Simulation summary

We ran r²SCAN on dysprosium tungsten boride (DyWB4) (space group Pbam) and found that its magnetic moment per atom is 0.83 Bohr magnetons per atom.
When the (001) face of neodymium cobalt germanide (NdCoGe2) (space group Cmcm) (t_film = 4.1 Å) is calculated with PBEsol+SOC, the magnetic moment per atom is 0.83 Bohr magnetons per atom.
We ran GGA-PBEsol on the (001) face of Ni-Au compound NiAu2 (space group C2/m) (t_film = 6.7 Å) and found that its magnetic moment per atom is 0.12 Bohr magnetons per atom.
We ran GGA-PBEsol on the (110) face of Cr-Rh compound CrRh (space group P4/mmm) (t_film = 9.2 Å) (remark: doubtful) and found that its magnetic moment per atom is 0.28 Bohr magnetons per atom.